[PBEsol on r2SCAN+rVV10 geometries] anatase TiO2, (001) film at -0.5% biaxial strain, space group I41/amd, the ideal anatase cell's axes a ≤ b (remark: not checked against measurements): mean Born effective charge of Ti along a = 6.57 e, mean Born effective charge of Ti along b = 6.57 e, mean Born effective charge of Ti along c = 5.69 e, mean Born effective charge of O along a = -3.28 e, mean Born effective charge of O along b = -3.28 e, mean Born effective charge of O along c = -2.85 e
[PBEsol on r2SCAN+rVV10 geometries] TiO2 in the rutile structure, (111) film strained 25% of the way to the lattice of WO2, space group C2/c, the ideal rutile cell's axes a ≤ b (remark: not checked against measurements): mean Born effective charge of Ti along a = 6.01 e, mean Born effective charge of Ti along b = 6.01 e, mean Born effective charge of Ti along c = 7.57 e, mean Born effective charge of O along a = -3.01 e, mean Born effective charge of O along b = -3.01 e, mean Born effective charge of O along c = -3.78 e
[PBEsol on r2SCAN+rVV10 geometries] rutile TiO2 codoped with 1 Dy_Ti and 1 F_O per 8 f.u., lowest arrangement found, stress-free, space group Cm, the ideal rutile cell's axes a ≤ b (remark: not checked against measurements): mean Born effective charge of Ti along a = 5.66 e, mean Born effective charge of Ti along b = 5.66 e, mean Born effective charge of Ti along c = 6.65 e, mean Born effective charge of Dy along a = 4.33 e, mean Born effective charge of Dy along b = 4.33 e, mean Born effective charge of Dy along c = 5.04 e
[PBEsol on r2SCAN+rVV10 geometries] rutile TiO2 codoped with 1 Zn_Ti and 1 W_Ti per 8 f.u., lowest arrangement found, stress-free, space group Cm, the ideal rutile cell's axes a ≤ b (remark: not checked against measurements; functionals give different space groups): mean Born effective charge of Ti along a = 6.01 e, mean Born effective charge of Ti along b = 6.01 e, mean Born effective charge of Ti along c = 6.77 e, mean Born effective charge of W along a = 8.43 e, mean Born effective charge of W along b = 8.43 e, mean Born effective charge of W along c = 7.60 e
[PBEsol on r2SCAN+rVV10 geometries] rutile-type TiO2–SnO2 superlattice with (100) interfaces, 1 and 3 cation planes in turn, stress-free, space group P2, the ideal rutile cell's axes (remark: not checked against measurements): mean Born effective charge of Ti along a = 4.42 e, mean Born effective charge of Ti along b = 5.05 e, mean Born effective charge of Ti along c = 6.37 e, mean Born effective charge of Sn along a = 4.53 e, mean Born effective charge of Sn along b = 4.41 e, mean Born effective charge of Sn along c = 4.47 e
[PBEsol on r2SCAN+rVV10 geometries] a (111) superlattice of perovskite SrTiO3 and CaTiO3, 2 and 2 cation planes in turn, stress-free, space group P1, pseudocubic axes a ≤ b ≤ c (remark: not checked against measurements): mean Born effective charge of Ti along a = 7.14 e, mean Born effective charge of Ti along b = 7.10 e, mean Born effective charge of Ti along c = 7.09 e, mean Born effective charge of O along a = -3.20 e, mean Born effective charge of O along b = -3.20 e, mean Born effective charge of O along c = -3.20 e
[PBEsol on r2SCAN+rVV10 geometries] TiO2 in the rutile structure, (110) film strained 25% of the way to the lattice of RhO2, space group Ima2, the ideal rutile cell's axes a ≤ b (remark: not checked against measurements; its symmetry isn't settled): mean Born effective charge of Ti along a = 6.37 e, mean Born effective charge of Ti along b = 6.37 e, mean Born effective charge of Ti along c = 7.63 e, mean Born effective charge of O along a = -3.19 e, mean Born effective charge of O along b = -3.19 e, mean Born effective charge of O along c = -3.81 e
[PBEsol on r2SCAN+rVV10 geometries] rutile TiO2 supercell (8 formula units) with 1 Hf substituting for Ti, (001) film at -2% biaxial strain, space group C2/m, the ideal rutile cell's axes a ≤ b (remark: not checked against measurements): mean Born effective charge of Ti along a = 6.29 e, mean Born effective charge of Ti along b = 6.29 e, mean Born effective charge of Ti along c = 7.36 e, mean Born effective charge of Hf along a = 6.03 e, mean Born effective charge of Hf along b = 6.03 e, mean Born effective charge of Hf along c = 6.99 e
[PBEsol on r2SCAN+rVV10 geometries] Ge-doped anatase TiO2 (5 Ge replacing Ti per 8 f.u.), one quasi-random cell, stress-free, space group P2, the ideal anatase cell's axes a ≤ b (remark: not checked against measurements): mean Born effective charge of Ti along a = 5.22 e, mean Born effective charge of Ti along b = 5.22 e, mean Born effective charge of Ti along c = 5.04 e, mean Born effective charge of Ge along a = 4.65 e, mean Born effective charge of Ge along b = 4.65 e, mean Born effective charge of Ge along c = 4.28 e
[PBEsol on r2SCAN+rVV10 geometries] Sr-site-substituted SrTiO3 in the perovskite structure (3 Ba per 4 f.u.), lowest arrangement found, (111) film at +2% biaxial strain, space group Pm, pseudocubic axes a ≤ b ≤ c (remark: not checked against measurements; for one orientation of the dopants): mean Born effective charge of Ti along a = 6.01 e, mean Born effective charge of Ti along b = 5.92 e, mean Born effective charge of Ti along c = 5.92 e, mean Born effective charge of O along a = -2.91 e, mean Born effective charge of O along b = -2.89 e, mean Born effective charge of O along c = -2.89 e
[PBEsol on r2SCAN+rVV10 geometries] Ti-site-substituted SrTiO3 in the perovskite structure (1 Zr per 4 f.u.), (001) film at -1% biaxial strain, space group P1, pseudocubic axes a ≤ b (remark: not checked against measurements; for one orientation of the dopants): mean Born effective charge of Ti along a = 6.90 e, mean Born effective charge of Ti along b = 6.90 e, mean Born effective charge of Ti along c = 6.14 e, mean Born effective charge of O along a = -3.09 e, mean Born effective charge of O along b = -3.10 e, mean Born effective charge of O along c = -2.96 e
[PBEsol on r2SCAN+rVV10 geometries] (111)-oriented SrTiO3/BaTiO3 perovskite superlattice, 1 and 3 cation planes in turn, stress-free, space group R3m, pseudocubic axes a ≤ b ≤ c (remark: not checked against measurements): mean Born effective charge of Ti along a = 6.44 e, mean Born effective charge of Ti along b = 6.44 e, mean Born effective charge of Ti along c = 6.45 e, mean Born effective charge of O along a = -3.06 e, mean Born effective charge of O along b = -3.06 e, mean Born effective charge of O along c = -3.06 e
[PBEsol on r2SCAN+rVV10 geometries] rutile TiO2 codoped with 1 Al_Ti and 1 P_Ti per 8 f.u., lowest arrangement found, stress-free, space group P1, the ideal rutile cell's axes a ≤ b (remark: not checked against measurements): mean Born effective charge of Ti along a = 5.05 e, mean Born effective charge of Ti along b = 5.39 e, mean Born effective charge of Ti along c = 6.67 e, mean Born effective charge of P along a = 4.44 e, mean Born effective charge of P along b = 4.16 e, mean Born effective charge of P along c = 4.44 e
[PBEsol on r2SCAN+rVV10 geometries] (111)-oriented SrTiO3/LaScO3 perovskite superlattice, 2 and 2 cation planes in turn, stress-free, space group P1, pseudocubic axes a ≤ b ≤ c (remark: not checked against measurements): mean Born effective charge of Ti along a = 6.07 e, mean Born effective charge of Ti along b = 6.08 e, mean Born effective charge of Ti along c = 6.03 e, mean Born effective charge of Sc along a = 4.46 e, mean Born effective charge of Sc along b = 4.42 e, mean Born effective charge of Sc along c = 4.52 e
[PBEsol on r2SCAN+rVV10 geometries] Si-doped anatase TiO2 (1 Si replacing Ti per 8 f.u.), (101) film at 0% biaxial strain, space group P-42m, the ideal anatase cell's axes (remark: not checked against measurements): mean Born effective charge of Ti along a = 6.26 e, mean Born effective charge of Ti along b = 6.26 e, mean Born effective charge of Ti along c = 5.57 e, mean Born effective charge of Si along a = 4.88 e, mean Born effective charge of Si along b = 4.88 e, mean Born effective charge of Si along c = 4.40 e
[PBEsol on r2SCAN+rVV10 geometries] perovskite SrTiO3 with 6 Sn for Ti in 8 formula units, one quasi-random cell, stress-free, space group P21, pseudocubic axes a ≤ b ≤ c (remark: not checked against measurements): mean Born effective charge of Ti along a = 6.07 e, mean Born effective charge of Ti along b = 5.75 e, mean Born effective charge of Ti along c = 5.79 e, mean Born effective charge of O along a = -2.41 e, mean Born effective charge of O along b = -2.46 e, mean Born effective charge of O along c = -2.47 e
[PBEsol on r2SCAN+rVV10 geometries] rutile TiO2 with 1 Ga for Ti and 1 P for Ti in 8 formula units, lowest arrangement found, stress-free, space group Cm, the ideal rutile cell's axes a ≤ b (remark: not checked against measurements; functionals give different space groups): mean Born effective charge of Ti along a = 5.56 e, mean Born effective charge of Ti along b = 5.56 e, mean Born effective charge of Ti along c = 7.16 e, mean Born effective charge of P along a = 5.26 e, mean Born effective charge of P along b = 5.26 e, mean Born effective charge of P along c = 5.44 e
[PBEsol on r2SCAN+rVV10 geometries] anatase TiO2 with 1 Zr for Ti in 8 formula units, (001) film at +2% biaxial strain, space group P2, the ideal anatase cell's axes a ≤ b (remark: not checked against measurements): mean Born effective charge of Ti along a = 6.22 e, mean Born effective charge of Ti along b = 6.22 e, mean Born effective charge of Ti along c = 5.66 e, mean Born effective charge of Zr along a = 5.93 e, mean Born effective charge of Zr along b = 5.93 e, mean Born effective charge of Zr along c = 5.93 e